First-principles data

[PBE] beta-Ga2O3 (space group C2/m), (100) surface, 11.9 Å film: ionization potential (IP) = 6.99 eV
[HSE06@PBE] MgHgS2 (space group R3m, No. 160), (11-20) slab, film thickness 4.1 Å: ionization potential (IP) = 6.87 eV
[r2SCAN] SrCaTe2 (space group P4/mmm, No. 123), (110) slab, film thickness 12.9 Å: ionization potential (IP) = 4.80 eV
[LDA] YScAlN3 (space group P3m1, No. 156), (11-20) slab, film thickness 9.6 Å: ionization potential (IP) = 3.50 eV